Within r²SCAN+rVV10, orthorhombic BaInBi (Pnma, orthorhombic) is found to have a bulk modulus B of 29 GPa.